Calculated properties

LDA predicts that Cd2PI (No. 156) (+1% [11-20] uniaxial strain) has a volume of 30 Å³/atom.
PBEsol predicts that TaMn3Zn4 (No. 65) (ε_biax = +1.5% in the (100) plane) has a net moment of 1.0 μB/atom.
PBE gives AuAg2Cd (No. 156) (using the AuAg2In cell parameters) a mean distance to the nearest neighbour of 2.946 Å and a mean distance from the Cd site to its 12 nearest neighbours of 3.035 Å.
PBE gives ordered Ge0.2Si0.8 (No. 8) ((100) in-plane biaxial strain of +1%, no out-of-plane cell relaxation) a mean distance to the nearest neighbour of 2.392 Å, a shortest distance from Ge to its first shell of neighbours of 2.432 Å and a longest distance from Ge to its first shell of neighbours of 2.451 Å.